Crystal  Space group  Case  Theory  Remark  net spin magnetisation per cell [μ_B]  Maximum local spin moment [μ_B]  Largest orbital moment magnitude on any atom [μ_B]
α-tungstic oxide  P4/nmm, tetragonal  Rh_W center, 1 in 8  PBEsol+SOC  doubtful: the moment doesn't fit the electron count, so bands are partly filled on this k-mesh  2.9  0.928  0.017